Task: estimate the HSE06 result for LaPt2ZnSi (P4/nmm).
Answer: DOS within ~0.4 eV of E_F 0.544 states/eV per atom

Task: estimate the rVV10 result for a sheet of SnTeS4 (C2/m) (1 layer).
Answer: cleavage energy E_cl 0.35 J/m²

Q: What does r2SCAN give for HgNaCsTe2 (I-4m2, tetragonal)?
A: The a-axis lattice constant is 4.813 angstrom and the cell length c is 15.81 angstrom.

Q: What does r2SCAN give for the (010) facet of AgPdS4 (P2/c, monoclinic) (11.6-Å-thick slab)?
A: The surface energy σ is 0.23 J/m².